Computed values

According to rev-vdW-DF2, the reaction CCHCHCO* → CHCHC* + CO* on Ru(10-11) (remark: not checked against measurements) has a reaction energy E<sub>rxn</sub>, non-interacting separate adsorbates of -0.43 eV.
At the r2SCAN+rVV10//rev-vdW-DF2 level, the elementary step CH<sub>3</sub>C(CH)(CH<sub>3</sub>)NH<sub>2</sub>* + * → CH<sub>3</sub>C(C)(CH<sub>3</sub>)NH<sub>2</sub>* + H* on Mo(110) (remark: not checked against measurements) shows a reaction energy E<sub>rxn</sub>, non-interacting separate adsorbates of -0.64 eV.
At the HSE06-D3(BJ)//r2SCAN+rVV10 level, the reaction O-H* + Mo(PhEt)2 → O-Mo(PhEt)(PhEt·H)* (Mo(PhEt)2 = bis(ethylbenzene)molybdenum) at a full inhibitor layer of trimethoxy(propyl)silane (bound by Si(nPr)(OMe)3 + H* → SiC5H13O2* + CH4O; 2.8 per nm²), less one molecule per cell, on amorphous SiO<sub>2</sub> with 4.1 OH/nm² (1.45 nm² of surface per supercell) (remark: not checked against measurements; a spectator ligand has slipped on or left its metal; one patch of a glass that a learned potential made; the slab has a lower form) shows a ΔE, separated reactants → adsorbed products of 0.47 eV.